At the r²SCAN with HSE06 band edges level, Ni on In's site in InAl7N8 (Cm) (an ordered alloy) (remark: such peaks were too low in GaN; this method missed its lab check on levels) shows a luminescence band maximum for radiative capture of a hole by the defect with charge -1 of 2.19 eV.
According to r²SCAN with HSE06 band edges, a Ce-for-Zr substitution in ferroelectric orthorhombic ZrO2 (remark: such peaks were too low in GaN; not checked against measurements) has a luminescence band maximum for radiative capture of a hole by the defect with charge -1 of 2.93 eV.